Calculated properties

Hg3Ta2(SO4)F10 (#43)
functional: r2SCAN+rVV10
crystallographic density Dx: 6.67 g/cm3
ΔE vs. competing phases: -9 meV atom⁻¹
E_coh: 4.61 eV/atom

CaPdC3 (#191)
functional: r²SCAN
crystallographic density Dx: 4.41 g/cm3
E_coh: 6.07 eV/atom
density of states at the Fermi level: 0.366 per eV per atom